Calculated properties

According to RPBE on rescaled r2SCAN geometries, a free-standing 1.94 nm thick (100) film of IrSi in Pnma (21 atomic layers, both faces Si-terminated and cut 1.00 Å above the next Ir layer, 300 K, current along [010]) (remark: not checked against measurements) has a G_ball/W (ΔE_F = -0.2 eV) of 15.2 G₀/nm, a G_ball/W (ΔE_F = -0.1 eV) of 16.5 G₀/nm, a G_ball/W (ΔE_F = +0.1 eV) of 15.1 G₀/nm and a G_ball/W (ΔE_F = +0.2 eV) of 13.9 G₀/nm.
At the PBEsol ΔSCF on r2SCAN+rVV10 geometries level, an F atom (bonded to 2 Zn of the surface) of reacted ClF3 (split into ClF2 (on O and Zn) and F (on Zn)) on wurtzite ZnO(10-10) bearing 11.9 F per nm² after fluorination (coverage 0.75 per nm²) (remark: its lab check passed, but had no case like this; the surface is metastable, as it has a lower form; other products may be lower) shows a binding energy E_b of the fluorine 1s level with respect to the vacuum level of the surface without adsorbates (calibrated to one measured line) of 691.17 eV.
According to r2SCAN ΔSCF on r2SCAN+rVV10 geometries, an O atom (bonded to C and Si) of intact adsorbed Si(OEt)4 on bare TiN(100) (coverage 0.86 per nm²) (remark: not checked against measurements) has an initial-state part of the O 1s shift (relative to O bonded to C and Si in gaseous Si(OEt)4, after adding the adsorbate-free surface's work function) of -0.10 eV.
According to r²SCAN, Ta diffusion along the coincidence interface of Ir(111) with Ti-terminated TiN(111) (matched at 16:13 surface cells, rotated by 13.9°, TiN strained by 0.8% and 0.8%) (remark: this method missed its lab check; an idealized interface; metastable, as the host can rebuild around the defect) has a ΔE(Ta_Ir–V_Ir) vs. the lowest-energy Ta configuration there of 0.92 eV.
At the r²SCAN level, an O vacancy with added F near the interface of amorphous Al2O3 on amorphous SiO2 (1.7 Å into the amorphous SiO2 from interface 1) (remark: one site in one model; not checked against measurements) shows a fluorine binding energy with respect to interstitial F 4.7 Å into amorphous SiO2 (positive = bound), Fermi level at the valence-band maximum of amorphous Al2O3 of 4.20 eV and a binding energy versus interstitial F 4.7 Å into amorphous SiO2, positive if bound, E_F at the center of the a-Al2O3 band gap of 3.42 eV.
At the HISS level, O interstitial near the amorphous Al2O3/amorphous In3GaZn2O8 interface (6.2 Å into the amorphous In3GaZn2O8 from interface 2, bonded to 1 In + 2 O at charge +2, bonded to 2 In + 1 Zn at charge -2, Fermi level at the VBM of amorphous In3GaZn2O8, against O2 molecules) (remark: one site in one model; the defect moves or rebonds away from this site; not converged with the cell's size; its depth differs with its charge; not checked against measurements) shows a ΔE_f, charge state -2 of 4.94 eV.
At the optB88-vdW on rev-vdW-DF2 geometries level, an ordered monolayer of the alkyne C10H18 (Ge-H* + R-C≡CH → Ge-CH=CHR*, R = octyl) on H/Ge(111) (1 ML, on-top sites) (remark: this kind of calculation missed its lab check) shows a coverage Γ with the lowest energy per adsorbed molecule (3.61 or 4.81) of 4.81 molecules/nm².
At the RPBE//rev-vdW-DF2 level, the reaction Ni(CH2CHCH2)2* → Ni(CH2CHCH2)* + CH2CHCH2* on Ni/Si-terminated NiSi(111) precovered with 5.2 I per nm² (1.16 nm² cell) (remark: the layer rearranges into a higher form than its reference, and a lower one may exist; the saddle has no imaginary mode on a rigid slab; the surface itself rearranges; the reactant is unbound in this method, so this means little; the top lies below the separated reactants or products) shows an intrinsic activation energy of the surface step, from the adsorbed reactant of -0.06 eV.
According to rev-vdW-DF2, an antiparallel bilayer of CdBr2 in AbC AcB stacking (sites lettered from the bottom, anions in capitals) (remark: not checked against measurements; sensitive to the choice of valence shells) has an interlayer gap Δz between the interfacial atomic planes of 3.160 Å.
According to r²SCAN, an O atom (bonded to 2 In and 2 Ga; 2.54 Å from the defect) at an O vacancy (charge 0; the missing O was bonded to 2 In and 1 Ga; nearest metals In at 1.5 Å, In at 1.8 Å, Ga at 2.2 Å, In at 3.6 Å and Ga at 3.7 Å) in amorphous mixed oxide of indium, gallium and zinc in the atomic proportions 3:2:1 (remark: such values missed their lab check; a learned potential made the glass; the structure isn't a minimum in HSE06) has a ¹⁷O NMR quadrupolar coupling parameter C_Q of 2.70 MHz and an electric field gradient asymmetry parameter of 0.53.
At the r²SCAN level, the yttrium–hydrogen complex (Y_La–H_i) in hexagonal lanthana (charge -1, Cs symmetry, local vibrational mode: the 3rd highest of 4) shows a mode kinetic energy fraction on the defect H of 0.82, a proportion of the vibrational mode's kinetic energy carried by an O neighbour 2.56 Å away from the H of the defect (greater share of 2 such neighbours) of 0.03, a fractional contribution to the mode's kinetic energy from the smaller contributor of 2 oxygen atoms 2.56 Å from the defect's hydrogen of 0.03, a fractional contribution to the kinetic energy of the mode from one oxygen atom located 2.61 Å from the defect hydrogen of 0.02, a fractional contribution to the kinetic energy of the mode from one oxygen atom located 2.58 Å from the defect hydrogen of 0.02 and an inclination to the c axis of the motion of the hydrogen atom in the defect of 2 deg.
According to HSE06-D3(BJ)//r2SCAN+rVV10, the etch step (*O)3Si(OH) + HF(g) + H2O(g) → (*O)3SiF + H2O(g) + H2O(g) (HF replacing OH, with H2O as the proton's relay) on α-quartz SiO2(10-10) with 7.6 vicinal silanols per nm² (1.31 nm² cell) has a calculated initial thin-slab band gap including surface states of 7.54 eV, a slab HOMO energy vs. vacuum before the reaction step of -9.41 eV, a slab LUMO energy vs. vacuum before the reaction step of -1.87 eV, a calculated electronic band gap of the thin slab model at the end of the step, including surface states, with any evolved gas removed of 7.42 eV, a vacuum-referenced energy of the slab's highest occupied state after reaction and desorption of any volatile product of -9.28 eV and a lowest unoccupied energy level of the slab relative to vacuum after the reaction step and removal of any gaseous product of -1.86 eV.